InSe<sub>2</sub>O<sub>5</sub>F in C222<sub>1</sub>, no. 20 by r2SCAN meta-GGA (remark: without LO-TO splitting) => ω<sub>max</sub>(Γ) 899 1/cm
magnesium manganese germanide MgMnGe in P4/nmm, no. 129 by r2SCAN meta-GGA (remark: without LO-TO splitting) => ω<sub>max</sub>(Γ) 258 1/cm
Sm<sub>3</sub>Si<sub>2</sub>O<sub>6</sub>Cl<sub>5</sub> in C2/m, no. 12 by r2SCAN meta-GGA (remark: has imaginary modes; without LO-TO splitting) => ω<sub>max</sub>(Γ) 1119 1/cm
Li-Sr-Bi compound LiSrBi in Pnma, no. 62 by r²SCAN+rVV10 (remark: without LO-TO splitting) => ω<sub>max</sub>(Γ) 325 1/cm
FeC6N6H4 in P21/c by r²SCAN+rVV10 (remark: without LO-TO splitting) => ω<sub>max</sub>(Γ) 3098 1/cm
Sr4P2Te in Fd-3m by r²SCAN+rVV10 (remark: without LO-TO splitting) => ω<sub>max</sub>(Γ) 278 1/cm
Sb<sub>3</sub>TeS<sub>6</sub> in P2<sub>1</sub>/m, no. 11 by r²SCAN+rVV10 (remark: has imaginary modes; without LO-TO splitting) => ω<sub>max</sub>(Γ) 352 1/cm
Ba2Cu2ZrS5 in C2/m by r2SCAN meta-GGA (remark: without LO-TO splitting) => ω<sub>max</sub>(Γ) 332 1/cm
Ba2MgHfS5 in Cmc21 by r²SCAN+rVV10 (remark: without LO-TO splitting) => ω<sub>max</sub>(Γ) 428 1/cm
zirconium copper germanide ZrCuGe<sub>2</sub> in P4/nmm, no. 129 by r2SCAN meta-GGA (remark: without LO-TO splitting) => ω<sub>max</sub>(Γ) 246 1/cm
B19 TiPt in Pmma, no. 51 by r2SCAN meta-GGA (remark: has imaginary modes; without LO-TO splitting) => ω<sub>max</sub>(Γ) 252 1/cm
C10H12O14Y2 in P-1 by r²SCAN+rVV10 (remark: without LO-TO splitting) => ω<sub>max</sub>(Γ) 3480 1/cm